Calculations on perovskite KCuF3 [I4/mcm, no. 140] with r²SCAN yield a m_h* (ab plane) of 2.6 mₑ and a m_h* along c of 6.0 mₑ. With r²SCAN, we obtain for ScFeNi2C [P4/mmm] a formation enthalpy of -0.20 eV per atom. With r²SCAN, we obtain for Sc2CAs [P63/mmc, no. 194] an electronic density of states at the Fermi level N(E_F) of 0.24 per eV per atom. With r²SCAN, we obtain for CaRhIn4 [Pmma, no. 51] (remark: metallic, and in good metals electrons carry most of the heat) an electronic part of the thermal conductivity at 300 K derived from the electrical resistivity via the W–F law of 40 W/m·K, a Pugh's ratio B/G of 1.78, a longitudinal sound velocity of 4.06 km s⁻¹, a transverse acoustic velocity of 2.30 km s⁻¹, a mean sound velocity v_m of 2.56 km s⁻¹, a Debye temperature (Θ_D) of 268 K and a minimum phonon thermal conductivity of 0.60 W/m·K. Calculations on Ca3Ag2F8 [P2/m, no. 10] with r²SCAN yield a formation energy relative to the convex hull of 106 meV per atom, a cohesion energy of 4.65 eV per atom and a crystallographic density D_x of 3.44 g/cm³. Calculations on Cs2LaPrSe4 [P2/m, no. 10] with r²SCAN+rVV10 yield an electron m* (∥ b) of 0.52 mₑ, an electron effective mass at 8° from the a axis of 0.54 mₑ and an effective electron mass at 8° to the ab-plane normal of 0.64 mₑ. With r²SCAN, we obtain for Sr2Ag7In [P-4m2] an electron occupation of the 4d subshell per silver atom of 9.9, a DOS-weighted average of E − E_F over occupied Ag 4d states of -4.86 eV, an electron occupation of the 5s subshell per indium atom of 1.6, a DOS-weighted average of E − E_F over occupied In 5s states of -5.33 eV, an electron occupation of the 5p subshell per indium atom of 2.6 and a DOS-weighted average of E − E_F over occupied In 5p states of -2.44 eV. With r²SCAN, we obtain for YZnSbO [P4/nmm] a bulk modulus B of 74 GPa. With r²SCAN, we obtain for TiMoSi [Pnma] (remark: metallic, and in good metals electrons carry most of the heat) a Pugh's ratio B/G of 1.80, a longitudinal sound velocity of 7.35 km s⁻¹, a transverse acoustic velocity of 4.15 km s⁻¹, a mean sound velocity v_m of 4.61 km s⁻¹, a Debye temperature (Θ_D) of 555 K and a minimum phonon thermal conductivity of 1.4 W/m·K. With r²SCAN, we obtain for Na2Cd(PO4)F [Pnma, no. 62] a ∂E_g/∂p of 45.9 meV/GPa, a computed bandgap volume deformation potential α_V of -3.42 eV, a computed direct band gap deformation potential ∂E_g,dir/∂ln V of -4.71 eV and a bulk modulus (K) of 74.5 GPa. Calculations on La3CoSb [Pm-3m, no. 221] with r²SCAN+rVV10 yield an Im ε_inter at ħω = 0.5 eV of 69, an Im ε_inter at ħω = 0.75 eV of 39, an Im ε_inter at ħω = 1 eV of 30, an Im ε_inter at ħω = 1.25 eV of 20, an Im ε_inter at ħω = 1.5 eV of 16 and an Im ε_inter at ħω = 2 eV of 11. With r²SCAN, we obtain for CuTi6N4 [Cmcm] an average QTAIM atomic volume of Cu of 20.0 Å^3, an average QTAIM atomic volume of Ti of 9.3 Å^3 and an average QTAIM atomic volume of N of 11.5 Å^3. With r²SCAN, we obtain for Ti4Zn5Ga [C2/m, no. 12] a mean Bader charge on titanium atoms of 1.03 e, a mean Bader charge on zinc atoms of -0.65 e and a mean Bader charge on gallium atoms of -0.89 e. With r²SCAN, we obtain for Y2HfN3 [Immm, no. 71] a mean Bader charge on yttrium atoms of 1.86 e, a mean Bader charge on hafnium atoms of 2.21 e and a mean Bader charge on nitrogen atoms of -1.98 e. With r²SCAN, we obtain for Na5PS4Cl2 [Amm2, no. 38] a hole effective mass along the b axis of 0.78 mₑ, a m_h* along c of 2.7 mₑ and an a-axis hole mass m_h,a of 31 mₑ. Calculations on InGaSn3 [P21/m, no. 11] with r²SCAN yield a partial DOS of In 5s states at E_F per eV and In atom of 0.13, a partial DOS of In 5p states at E_F per eV and In atom of 0.31, a partial DOS of Ga 4s states at E_F per eV and Ga atom of 0.13, a partial DOS of Ga 4p states at E_F per eV and Ga atom of 0.24, a partial DOS of Sn 5s states at E_F per eV and Sn atom of 0.076 and a partial DOS of Sn 5p states at E_F per eV and Sn atom of 0.38.